{"compound": "4H-carborundum", "system": "Cl(C)–Sc(Si), 4H polytype, charge +2, on the C site with 4 Si at 1.89 Å and the Si site with 4 C at 1.88 to 1.89 Å, atom: Cl with 3 Si at 2.28 Å and 1 Sc at 2.49 Å, part of the defect", "method": "r2SCAN ΔSCF", "remark": "such values missed their lab check, which had only other elements", "Cl 2p core-level shift with respect to Cl_C in the +3 charge state [eV]": -0.41, "Cl 2p BE shift due to initial-state effects, relative to the Cl-on-C defect at q = +3 [eV]": -0.50, "core-hole screening contribution to the Cl 2p binding-energy shift with respect to substitutional Cl_C with charge +3 [eV]": 0.09}
{"compound": "sphalerite zinc monoselenide", "system": "Cl(Se)–Li(Zn), charge 0, atom: Cl with 1 Li at 2.46 Å and 3 Zn at 2.57 to 2.58 Å, part of the defect", "method": "PBEsol ΔSCF on r2SCAN geometries", "remark": "such values missed their lab check, which had only other elements", "Cl 2p core-level shift with respect to Cl_Se in the +1 charge state [eV]": -0.24}